According to SevenNet-0 (machine-learned potential), MnPtNi2 (space group Pmm2) (-2.4% biaxial strain in the (010) plane) has a strain energy of 9.078 meV per atom and a mean biaxial stress (tension positive) of -5.172 GPa.